DFT results

diffusion of the pair of substitutional Ag and a vacancy on Ni sites along the Σ5 (310)[001] symmetric tilt grain boundary in CsCl-type NiAl; PBEsol (remark: not checked against measurements); defect segregation energy, E$_{seg}$, from the NiAl bulk to the boundary (negative for attraction) -1.49 eV